Simulation summary

Crystal, Symmetry, Case, Method, Result
MgAu4Sb2, "P42/mnm, tetragonal", -, PBEsol, electronic density of states near the Fermi level (within about 0.4 eV) 0.294 states/eV per atom
CsMnOsO6, P-31m, -, PBEsol, electronic density of states near the Fermi level (within about 0.4 eV) 0.401 states/eV per atom; spin polarisation near the Fermi level 17.23 %; largest on-site spin moment 1.550 μ_B
TaW2Mo5, "P42/mmc, tetragonal", -, HSE06, electronic density of states near the Fermi level (within about 0.4 eV) 0.374 states/eV per atom
V3Se4, "P-1, triclinic", "+1.5% strain along the [001] axis, no transverse cell relaxation", r2SCAN, electronic density of states near the Fermi level (within about 0.4 eV) 0.447 states/eV per atom; spin polarisation near the Fermi level 64.91 %; largest on-site spin moment 2.376 μ_B